## single W adatom on the Nb(110) surface
r2SCAN+rVV10 results
remark: this method missed its lab check on metal adatoms
E$_{ad}$, free-atom reference (negative for exothermic adsorption): -5.928 eV

## elementary step AlH(CH$_3$)$_2$* → Al(CH$_3$)$_2$* + H* on the Al/Sc-terminated Al$_3$Sc(111) surface precovered by 2.5 Me-amd nm⁻², 2.03 nm² cell, Me-amd: N,N'-dimethylacetamidinate
r2SCAN+rVV10//rev-vdW-DF2 results
remark: this method puts whole depositions too far uphill
surface reaction energy ΔE, each adsorbate in its own cell: -0.30 eV